Calculated properties

r2SCAN predicts that LaRh4B (P6/mmm) has a N_5d(E$_F$) of La in states/(eV·La atom) of 0.48, a N_4f(E$_F$) of La in states/(eV·La atom) of 0.076, a N_4d(E$_F$) of Rh in states/(eV·Rh atom) of 1.11 and a N_2p(E$_F$) of B in states/(eV·B atom) of 0.33.

r2SCAN gives Ga$_2$Al$_2$Sn (I4/mmm) a real part ε$_1$ of the complex permittivity for 633 nm light of -35 and an imaginary permittivity ε″ at 633 nm of 50.

r2SCAN + SOC predicts that Ag$_2$PbSnF$_8$ (P2/m) has a valence-band spin-splitting energy of 0.00 meV, a valence-band spin-splitting strength α$_v$ of 0.00 eV Å, a conduction-electron spin splitting of 0.00 meV and a spin-splitting coefficient α for conduction electrons of 0.00 eV Å.

r2SCAN predicts that YFeRu (Imma) has an elastic stiffness constant C$_{11}$ of 171 GPa, an elastic stiffness constant C$_{12}$ of 93.5 GPa, an elastic stiffness constant C$_{13}$ of 107 GPa, an elastic stiffness constant C$_{22}$ of 213 GPa, an elastic stiffness constant C$_{23}$ of 117 GPa and an elastic stiffness constant C$_{33}$ of 164 GPa.

HSE06 gives Cs$_2$MgU$_2$S$_6$ (C2/m) a calculated min. direct gap of 2.32 eV.

HSE06 gives RbCd(NO$_2$)$_3$ (R3) a calculated min. direct gap of 4.19 eV and a calculated energy gap including spin-orbit interaction of 4.18 eV.

r2SCAN predicts that TaMnFeCo (F-43m) (remark: metallic, and in good metals electrons carry most of the heat) has a bulk/shear modulus ratio of 2.36, a speed of sound (longitudinal) of 5.36 km s⁻¹, a shear-wave speed c$_s$ of 2.79 km s⁻¹, a mean sound velocity v$_m$ of 3.12 km s⁻¹, a T$_D$ of 396 K and a minimum lattice thermal conductivity κ$_{min}$ of 1.1 W/m·K.

HSE06 predicts that CrTi$_3$S$_6$ (P$\bar{3}$1c) has a calculated min. direct gap of 0.49 eV.